DFT results

h-BN, complex formed by a carbon substitutional on nitrogen and an oxygen substitutional on nitrogen, at the measured lattice, charge +1, spin 1/2, about Cs symmetry, nucleus: C with 3 B at 1.49 to 1.52 Å, part of the defect and with the most spin / PBEsol on HSE06 geometries / isotropic ¹³C hyperfine coupling constant: 19.1 MHz / ¹³C anisotropic hyperfine parameter b (A∥ = a + 2b): 44.1 MHz / Voronoi spin population of the atom: 0.487 electrons
a-In-Zn-O (cation ratio In:Zn = 5:1), In atom (bonded to 6 O at 2.13 to 2.43 Å), defect-free, quenched sample 3 / r2SCAN (remark: such values missed their lab check, which had only other elements; a learned potential made the glass) / ¹¹⁵In quadrupolar coupling constant C_Q: 174 MHz / EFG asymmetry parameter η: 0.81
the reaction N2O* → NO* + N* on Rh(111) precovered with 3.0 CH2CHCH2 per nm², 1.01 nm² cell / rev-vdW-DF2 (remark: not checked against measurements) / reaction energy E_rxn, non-interacting separate adsorbates: -1.80 eV
monoclinic Ga2O3, molybdenum substitutional on gallium, charge +2, spin 1/2, on the Ga site with 6 O at a mean 2.00 Å, about Cs symmetry, nucleus: Ga with 6 O at 1.91 to 2.11 Å, 3.14 Å from the atom with the most spin, mean of 2 alike / r2SCAN on HSE06 geometries / ⁶⁹Ga quadrupolar coupling constant CQ: 15.3 MHz / Voronoi spin population of the atom: 0.013 electrons
the intermediate in the aqueous cleavage of the Si-N bond of Si(OH)3-NH2 (a cluster model of silicon nitride) by HF, 1 further explicit water, etchant at 1 mol/L, associative path; at this point: adduct / B3LYP-D4/C-PCM / distance between the central Si and the leaving N: 1.951 angstrom / length of the new Si-F bond: 1.708 angstrom / angle θ between the newly formed bond and the bond to the leaving group (LG): 180 degrees
layered hexagonal (held flat) GaN with Be on 16.7% of the cation sites and Zr on 16.7% of the cation sites, stress-free, one quasi-random Ga32Be8Zr8N48 cell / r2SCAN (remark: the same calculation in HSE06 missed its lab check) / calculated bandgap energy (counting any defect levels): 1.56 eV
intermediate of the gas-phase ligand exchange Zr(N(CH3)2)4 + AlCl3 → Zr(N(CH3)2)3Cl + Al(N(CH3)2)Cl2, singlet, with both the old and the new bonds, off the path / ωB97X-D3(BJ) / molar entropy at 298 K and 1 bar referenced to the isolated reactants: -202.9 J/(mol K) / net Hirshfeld charge on the first reactant moiety: 0.19 e
As at the Cu(111)/bcc Ta(110) coincidence interface, one solute atom per 0.78 nm², matched at 14:10 surface cells, rotated by 10.2°, Ta strained by 3.1% and -2.7% / RPBE (remark: the same calculation in r2SCAN missed its lab check; an idealized interface, with no sites tried inside the Ta; the conductor would break within itself first) / Rice-Wang ΔW_sep per solute, solute retained on the cleaved Ta surface (< 0 embrittling): -1.76 eV
the reaction CH3OH* → CH2OH* + H* on Ir(100) / optB88-vdW//rev-vdW-DF2 (remark: the same calculation in rev-vdW-DF2 missed its lab check) / energy barrier for the surface reaction from the adsorbed initial state: 0.63 eV / apparent activation energy relative to the gas-phase reactant: -0.15 eV
zinc-blende GaAs, complex formed by a magnesium substitutional on gallium and a sulfur substitutional on arsenic, charge 0, C3v symmetry, atom: the defect's S, with 3 Ga and 1 Mg as neighbours / r2SCAN / largest eigenvalue of the on-site force-constant matrix (all other atoms held fixed): 7.65 eV/Å² / on-site IFC (intermediate axis, other atoms fixed): 7.06 eV/Å² / lowest eigenvalue of the single-atom Hessian (all other atoms frozen): 7.05 eV/Å²
anatase TiO2(001) hydroxylated to 4.7 terminal OH groups/nm², C atom (bonded to H, 2 C and Hf; one of 5 alike) of intact adsorbed HfCp(NMe2)3, coverage 0.78 per nm² / HSE06 ΔSCF on r2SCAN+rVV10 geometries (remark: not checked against measurements; the real surface's full reconstruction is left out; at best metastable, as a reacted form is lower) / C 1s ΔBE relative to C bound to H, 2 C and Hf in gaseous CpHf[N(CH3)2]3: 0.31 eV
a-In-Ga-O (cation ratio In:Ga = 2:1), Ga atom (bonded to 5 O at 1.85 to 2.00 Å), defect-free, quenched sample 3 / HSE06 on r2SCAN geometries (remark: such values missed their lab check; a learned potential made the glass) / ⁷¹Ga quadrupole coupling constant (C_Q): -17.0 MHz
β-Si3N4(0001) covered with NH2 (6.0 nm⁻²) and NH (6.0 nm⁻²), band of the antisymmetric Si-N stretch of NH2 bonded to two Si (mixed with the bend of NH bonded to two Si; 2 modes per cell) at the reacting site after the step N-MoF5* + N2H4 → N-MoF4(NHNH2)* + HF (earlier: MoF6 binds at N-H and loses F as HF; one surface proton had also moved), 1.5 nm² cell / r2SCAN+rVV10 (remark: such values missed their lab check in r2SCAN+rVV10; the product may have lower forms; less sure, as it couples to atoms that were held) / intensity-weighted harmonic frequency ΣI_iω_i/ΣI_i: 735 cm^-1 / harmonic wavenumber ν̃ of the deuterated analogue (D instead of H): 621 cm^-1
Hf1 O4 Zr1 (Cmmm), potassium substitutional on hafnium, with the pure elements as reservoirs / HSE06 (remark: a hybrid suits this metal reservoir poorly; not checked against measurements) / midgap formation energy: 8.78 eV / q minimizing the formation energy E_f(q) at EF = Eg/2 above the VBM: -3 e / energy of formation for net charge -3 with the electron chemical potential at the VBM: 16.81 eV
W(110) (clean surface), surface W atom (bonded to 10 W, and to B and Cl of the adsorbate; level with the adsorbate-free surface's top heavy atom; one of 2 alike) beside the adsorbed product of the step BCl3 → BCl2* + Cl*, coverage 0.88 per nm² / PBEsol ΔSCF on r2SCAN+rVV10 geometries (remark: its lab check passed, but had no case like this; the product may have lower forms) / W 4f7/2 core-level binding energy relative to EF (calibrated against one experimental peak): 31.28 eV / W 4f7/2 CLS relative to the substrate component: -0.11 eV
rutile GeO2 (P4_2/mnm), complex formed by an aluminum substitutional on germanium and a gallium substitutional on germanium, charge -1, spin 1/2, about Cs symmetry, nucleus: Ge with 6 O at 1.86 to 1.93 Å, 3.32 Å from the atom with the most spin / DD-PBE0 on HSE06 geometries (remark: the isotropic part lacks core polarization) / isotropic component of the germanium-73 hyperfine tensor: 1.31 MHz / uniaxial part (A∥ − A_iso)/2 of the Ge-73 hyperfine tensor: -0.06 MHz
vacancy-compensated Nd-doped Pca2₁ ZrO2, Nd on 6.25% of cation sites and vacancies on 1.56% of O sites, (001) film at -2% biaxial strain, one quasi-random Zr30Nd2O63 cell, uniform polarization reversal with oxygen crossing the cation planes, through Pbcm / LDA (remark: not checked against measurements) / transition-state energy for polarization switching, relative to the initial polar state: 122.7 meV per formula unit / energy difference between the reversed and initial states at fixed dopant positions: 3.2 meV per formula unit / Ps along c (ΔP/2): 66.3 μC cm⁻²
In-Ga-Zn oxide (amorphous, 1:1:4 metal atomic ratio), O atom (bonded to 1 Ga and 2 Zn; 1.90 Å from the defect) at interstitial H (charge -1; as a hydroxyl; nearest metals Ga at 2.5 Å, Zn at 2.6 Å, Zn at 2.6 Å, Zn at 2.9 Å and Ga at 2.9 Å) / r2SCAN (remark: such values missed their lab check; a learned potential made the glass; it may ionize in a larger cell; metals trap two of the electrons, and in HSE06 such forms are almost never as stable as charge +1) / oxygen-17 quadrupolar coupling C_Q: 3.15 MHz / EFG asymmetry parameter η: 0.85
Al3 In1 P4 (P-43m), zinc in an interstitial position, an ordered alloy / HSE06 (remark: a lower state may be missing; a further charge may be stable; this method missed its lab check) / most positive thermodynamically stable charge state: 2 e / lowest stable charge state q: 0.00 e
clean Mo(100) + 7.6 F/nm², recoil ejection of F from the surface, kick along the outward normal to the F atom, which has 2 F-Mo bonds to the surface and lies 0.01 Å below the highest atom, 0.79 nm² cell at 0 K, one trajectory after a recoil of 6.058 eV / r2SCAN molecular dynamics (remark: the fragment may still share charge with the slab where its flight was stopped) / instantaneous restoring force experienced by F at time 7.08 fs: 2.96 eV/Å / instantaneous restoring force experienced by F at time 15.23 fs: 2.80 eV/Å / instantaneous restoring force experienced by F at time 23.38 fs: 1.96 eV/Å / instantaneous restoring force experienced by F at time 35.24 fs: 1.67 eV/Å
SiO2 (amorphous, OH surface density 4.1/nm²), etch step (*O)2SiF2 + HCl(g) + NH3(g) → (*O)SiClF2 + *OH + NH3(g) (HCl breaking the Si-O back bond, with NH3 as the proton's relay; once the site has reacted with 1 HF), at the Si that starts bonded to F at 1.57, F at 1.58, O at 1.60 and O at 1.61 Å, whose 1.61 Å bond breaks, 1.45 nm² cell / r2SCAN+rVV10 (remark: not checked against measurements; one patch of a glass that a learned potential made; one site of one small amorphous model; the product is barely a minimum; the surface is metastable, as it has a lower form) / energy of the adsorbed products relative to the separated reactants: -0.71 eV / desorption energy of the gas-phase product: 0.61 eV
H3PO4-induced splitting of Si(CH2SiH3)(OH)2-NHSiH3 (SiCN model cluster) at its Si–N bond with H3O⁺ as co-reactant under aqueous conditions, 3 further explicit waters, etchant at 1 mol/L, its parts already together, associative path / ωB97M-V/SMD//B3LYP-D4 (remark: this method missed its lab check; in ωB97M-V/SMD it lies below a neighboring minimum, so is no barrier from that side) / Gibbs energy of the Si–N cleavage transition state (TS2) at 25 °C measured from the reactants at infinite separation: 8.0 kJ mol⁻¹
zinc-blende SiGe, nickel substitutional on silicon, an ordered alloy, charge -1, spin 1/2, about Cs symmetry, nucleus: Si with 4 Ge at 2.40 to 2.43 Å, 3.96 Å from the atom with the most spin, mean of 2 alike / r2SCAN on HSE06 geometries (remark: not the lowest state that a search found; not HSE06's ground state) / Voronoi spin population of the atom: -0.005 electrons
aqueous Si–O bond cleavage by H2O, assisted by H3PO4, in the low-k organosilicate model cluster Si(CH3)2(OH)-OH, 3 further explicit waters, etchant at 1 mol/L, direct path with no adduct / ωB97M-V/SMD//B3LYP-D4 (remark: this method missed its lab check) / ΔG of the reactant complex vs. separated reactants (25 °C): 10.7 kJ mol⁻¹ / TS Gibbs energy relative to the separated reactants at 25 °C (Si-O formation, Si-O rupture, H transfer): 83.4 kJ mol⁻¹ / G_rel of the product complex (25 °C, reference: infinitely separated reactants): 17.0 kJ mol⁻¹
hexagonal La2O3 (P-3m1), Mn on La's site, charge +2, spin 1, about C3v symmetry, nucleus: La with 7 O at 2.35 to 2.73 Å, 4.03 Å from the atom with the most spin, mean of 6 alike / DD-PBE0 on HSE06 geometries (remark: hardly checked against measurements for such a metal; the isotropic part lacks core polarization) / A_iso(¹³⁹La): 0.93 MHz / anisotropic HF constant b of ¹³⁹La (defined by A∥ = a + 2b): -0.36 MHz
PtAl2 (Fm-3m), free-standing 0.42 nm thick (110) film, 2 atomic layers / RPBE on rescaled r2SCAN geometries (remark: not checked against measurements) / formation energy per atom relative to the parent bulk crystal at 0 K: 0.659 eV atom⁻¹ / surface excess energy based on nominal area at 0 K: 1.25 J m⁻²
diamond cubic Si, complex formed by a substitutional boron dopant and manganese in an interstitial position, charge 0, Cs but nearly C3v symmetry, local vibrational mode: the highest of 3 / PBEsol at r2SCAN's lattice / harmonic frequency calculated in the 64-atom host supercell with one k-point: 648 cm^-1
monolayer MoS2, with one top S in 16 missing, etch step CF3I(g) → I and CF3, at the surface (CF3I breaking its C-I bond), 1.40 nm² cell / HSE06-D3(BJ)//r2SCAN+rVV10 (remark: its k-points omit Γ, so the gap may be too wide) / calculated thin-slab energy gap before the reaction step, taking surface states into account: 1.68 eV / slab valence band maximum (VBM) including surface states, relative to vacuum, before reaction: -6.29 eV / slab conduction band minimum (CBM) including surface states, relative to vacuum, before reaction: -4.61 eV / calculated thin-slab energy gap with the products still on the surface, taking surface states into account: 1.47 eV
silicon-doped GaSb (F-43m) with a dopant concentration of 5.5×10²⁰ atoms/cm³ (3.12% of the gallium replaced), periodic array of neutral dopants, at the undoped r2SCAN+rVV10 lattice, no spin-orbit coupling / LAK on r2SCAN geometries (remark: not checked against measurements) / shift with doping of the lowest-lying state of the split conduction band minimum (CBM): -0.180 eV / spectral weight carried by the lowest level arising from the conduction-band-edge splitting: 55 % / doping-induced energy shift of the second level from the bottom of the split CB edge manifold: 0.036 eV / spectral weight carried by the second-lowest level arising from the conduction-band-edge splitting: 42 %
substitutional Be on the Ta site in amorphous Ta50C25N25, mean over sites / r2SCAN (remark: not checked against measurements; a learned potential made the glass) / E_f of the substitutional defect relative to bulk Be and bulk Ta: 1.21 eV
cubic Y2O3 (Ia-3), copper substitutional on yttrium, charge -1, spin 1/2, on the Y site with 6 O at a mean 2.28 Å, about C1 symmetry, nucleus: Y with 6 O at 2.24 to 2.37 Å, 4.06 Å from the atom with the most spin / HSE06 (remark: hardly checked against measurements for such a metal; the isotropic part lacks core polarization) / isotropic hyperfine constant a of yttrium-89: -1.46 MHz / A_dip(⁸⁹Y) (A∥ = A_iso + 2A_dip): -0.27 MHz
reactant complex of the gas-phase abstraction Co(tmeda)Cl2 + NH2 → Co(CH3N(CH2)CH2CH2N(CH3)CH3)Cl2 + NH3, triplet; tmeda: tetramethylethylenediamine / r2SCAN-D4//ωB97X-D3(BJ) (remark: not checked against measurements; spin-contaminated) / ΔH(298 K) relative to separated reactants: -113.8 kJ mol⁻¹